Formula	Symmetry	System	Theory	Remark	Pair interaction energy E_int (negative values indicate attraction) [eV]
orthorhombic Ag25Ge2	Immm, no. 71	two dopants in close proximity	GFN1-xTB (tight binding)	doubtful: the run may have ended in a false, metastable or unconverged electronic or spin state	-5.926
Pd8ON15	R-3	close pair	DFT (r2SCAN)	doubtful	-0.179
Sb12Se2Te21	P1	close pair	MACE-MPA-0+D3(BJ) (machine-learned potential)	doubtful: the cell's symmetry or starting geometry may have kept it from a lower structure	-0.110
triclinic Ta9As2Te16	P1, no. 1	middle pair	PET-OMat-S (machine-learned potential)	doubtful: it includes the strain energy of another functional's geometry	-0.063
monoclinic Mo10B5C	P2, no. 3	two dopants in close proximity	PET-OMat-S (machine-learned potential)	doubtful: the cell, or its vacuum, may be too small for this result	-0.240
trigonal Cd9Al2Zn13O24	P31m, no. 157	middle pair	SOGGA	doubtful: it includes the strain energy of another functional's geometry	1.019
triclinic Ba4Te2PS7	P1, no. 1	two dopants in close proximity	BEEF-vdW	doubtful: it includes the strain energy of another functional's geometry	-3.791
monoclinic Mg7AgSi4	Cm, no. 8	middle pair	DFT (LDA)	doubtful: it includes the strain energy of another functional's geometry	0.747
orthorhombic In2Al6SnSb7	Imm2, no. 44	middle pair	DFT (r2SCAN)	doubtful: the reference from which the result counts may be unsound	-0.183
monoclinic Ta12MoW5	Cm, no. 8	middle pair	HSE03	doubtful: it includes the strain energy of another functional's geometry	-0.006
triclinic CoPt3Ni2Al5Cd	P1, no. 1	far configuration	PET-OMat-S (machine-learned potential)	not the ground state; doubtful: the cell, or its vacuum, may be too small for this result	0.052
tetragonal Al2Fe25	I4/mmm, no. 139	middle pair	DFT (r2SCAN)	doubtful: the cells may differ in a second way, such as a distortion that only some of them made, so their differences needn't come from the stated change	16.76
hexagonal Ni12CrGe5	P-62m, no. 189	far configuration	hybrid DFT (HSE06)	doubtful: it includes the strain energy of another functional's geometry	1.214
triclinic Mg5Pt20Zn13Sn2	P1, no. 1	far configuration	BEEF-vdW	doubtful: it includes the strain energy of another functional's geometry	0.151
Pb6SnPTe6	P1	close pair	r2SCAN+rVV10	doubtful: it includes the strain energy of another functional's geometry	0.151
In8PCAs6	Amm2	far pair	hybrid DFT (HSE06)	doubtful: it includes the strain energy of another functional's geometry	-0.069
trigonal HfTi7Zn4N4	P-3m1, no. 164	middle pair	PET-MAD-S 1.6 (machine-learned potential)	-	0.015
triclinic Ru2Al11Pb	P1, no. 1	far configuration	HSEsol+SOC	doubtful: it includes the strain energy of another functional's geometry	-0.206
triclinic Y3MnAlPS6	P1, no. 1	far configuration	HSE12	not the ground state; doubtful: it includes the strain energy of another functional's geometry	-0.122
monoclinic CsK11Ga12H12	C2/m, no. 12	middle pair	MACE-MPA-0 (machine-learned potential)	-	-0.048
Hf2W10Mo9C21	P3	middle pair	DFT (PBEsol)	doubtful	0.187
monoclinic Bi6O3GeS5	Cm, no. 8	two dopants in close proximity	DFT (LDA)	doubtful: it includes the strain energy of another functional's geometry	-1.481
Pd8PtTe6	Cm	close pair	HISS	doubtful: it includes the strain energy of another functional's geometry	0.127
monoclinic Li5C9PO10	Cm, no. 8	middle pair	DFT (r2SCAN)	-	-1.396
monoclinic YMg7C8N16	C2/m, no. 12	middle pair	HISS	doubtful: it includes the strain energy of another functional's geometry	-2.654
Ca2In4O7N	P1	middle pair	MACE-MPA-0+D3(BJ) (machine-learned potential)	-	0.484
monoclinic Y2Sc2CdIn11	Cm, no. 8	far configuration	hybrid DFT (HSE06)	doubtful: it includes the strain energy of another functional's geometry	-0.105
triclinic Sr3Ca15Bi2Te16	P1, no. 1	two dopants in close proximity	PET-OMat-S (machine-learned potential)	-	-0.071
monoclinic Pb4Sn4Se2SbTe5	Cm, no. 8	far configuration	hybrid DFT (HSE06)	doubtful: it includes the strain energy of another functional's geometry	0.171
triclinic Bi2Si3O8Br	P1, no. 1	far configuration	BEEF-vdW	doubtful: it includes the strain energy of another functional's geometry	-4.347
monoclinic Mg9La16Y2	C2/m, no. 12	two dopants in close proximity	HISS	doubtful: it includes the strain energy of another functional's geometry	0.012
hexagonal Y4IrSi7	P-6m2, no. 187	middle pair	DFT (PBEsol)	doubtful: the cell, or its vacuum, may be too small for this result	0.855